First-principles data

DFT (r2SCAN) predicts that monoclinic CaMn$_2$Bi$_2$ (space group No. 11) has an average Bader volume of Ca of 15.5 Å^3, an average Bader volume of Mn of 16.4 Å^3 and an average Bader volume of Bi of 42.0 Å^3.
DFT (r2SCAN) gives LaMn6GaGe5 (space group Amm2) a formation enthalpy of -0.26 eV per atom.
DFT (r2SCAN) gives KMnO4 (space group Pnma) an elastic constant C$_{11}$ of 33.9 GPa, an elastic constant C$_{12}$ of 18.9 GPa, an elastic constant C$_{13}$ of 13.4 GPa, an elastic constant C$_{22}$ of 29.5 GPa, an elastic constant C$_{23}$ of 8.9 GPa and an elastic constant C$_{33}$ of 43.2 GPa.
DFT (r2SCAN) predicts that orthorhombic Tl$_2$MoO$_2$F$_4$ (space group No. 40) has an electron effective mass of 8.10 mₑ.
DFT (r2SCAN) predicts that Bi3O2F5 (space group Pnma) has a closest Bi–O contact distance of 2.21 Å and a closest Bi–F contact distance of 2.31 Å.
DFT (r2SCAN) gives Sr4GaRuO8 (space group Cmmm) a hole effective mass along c of 3.7 mₑ, a hole effective mass along the a axis of 4.1 mₑ and an effective mass of holes in the b direction of 7.3 mₑ.
DFT (r2SCAN) predicts that CrMnAs2 (space group Pmma) has a saturation magnetization of 1.15 T and an electron spin polarisation at ε$_F$ of 40 %.
DFT (r2SCAN) predicts that orthorhombic LuOs$_2$Al$_{10}$ (space group No. 63) has a Re ε$_r$ at 633 nm wavelength of 14 and an ε$_2$ at 633 nm of 29.